{"compound": "fcc nickel monohydride", "method": "DFT (PBE)", "formation enthalpy [eV/atom]": -0.04, "observed": "formation enthalpy -4.4 kJ/mol"}